Sc3SiO [No. 127] was studied in r²SCAN+rVV10, where its E_form equals -1.7 eV/atom. Ti2Ta2GeSi [No. 99] (lattice fixed to that of Zr2Ti2GeSi) was studied in rSCAN, where its DOS within ~0.2 eV of E_F equals 0.734 states/eV per atom. hcp Ti (-1% uniaxial deformation along [11-20]) was studied in GGA-PBEsol, where its lowest optical phonon frequency at Γ (imaginary shown as negative) equals 125.3 1/cm. Within HSE, Mg2Zn3S2SeTe2 [Cm] (remark: doubtful: it includes the strain energy of another functional's geometry) is found to have a formation energy referenced to the Cm phases of Zn5S2SeTe2 and Mg5S2SeTe2 of 20.61 meV atom⁻¹. Within LC-ωPBE, YSc4N5 [No. 87] is found to have a theoretical min. direct gap of 6.545 eV. Within r²SCAN, LaYTl2Te2S2 [P2/m] is found to have a mean high-frequency relative permittivity of 7.550 and a directionally averaged long-wavelength refractive index of 2.748. Si3Ge2Sn [No. 156] was studied in PET-OMat-S (machine-learned potential), where its lowest optical phonon frequency at Γ (imaginary shown as negative) equals 36.09 1/cm. ErSeF [No. 129] was studied in SOGGA, where its net magnetization equals 1.0 μB/atom.